Calculations on Cd3Zn3Se2Te4 (space group Pm) with DFT-r2SCAN yield a mean distance from Se to its 4 nearest neighbours of 2.616 Å.
With DFT-HSE06, we obtain for monoclinic Ca₂CdZnSe₂S₂ (space group Pm) ((2,2) superlattice) a mean distance from Se to its 4 nearest neighbours of 2.704 Å and a mean distance from S to its 4 nearest neighbours of 2.601 Å.
With DFT-r2SCAN, we obtain for monoclinic Nb₄Te₄SeS (space group P2/m) ((2,2) superlattice) a mean distance from Se to its 4 nearest neighbours of 2.677 Å and a mean distance from S to its 4 nearest neighbours of 2.562 Å.
With DFT-HSE06, we obtain for Li2Au2SeS (space group C2/m) (2 + 2 superlattice) a mean distance from Se to its 4 nearest neighbours of 2.459 Å and a mean distance from S to its 4 nearest neighbours of 2.390 Å.